Simulation summary

Q: What does rev-vdW-DF2 give for CH₂CCH₂ adsorbed on Si-terminated IrSi(011) (axes b < a < c) precovered with 15.3 Si per nm² (1.57 nm² cell) (remark: the surface itself rearranges; the layer is metastable)?
A: The nearest surface Si distance from adsorbate C is 1.92 angstrom, the longest intra-adsorbate C-H bond length is 1.11 angstrom and the r_max(C–C), adsorbate-internal bonds is 1.56 angstrom.